Calculated properties

We ran LDA on Mo2NbSe4Te2 (P-6m2) and found that its density of states within about 0.2 eV of the Fermi level is 0.521 states/eV per atom and its largest spin moment on one atom is 0.005 μB. When Ni2PdRhGe2 (P4mm) (+1.5% uniaxial strain along [100], other dimensions held) is calculated with vdW-DF-cx, the density of states within about 0.2 eV of the Fermi level is 0.411 states/eV per atom.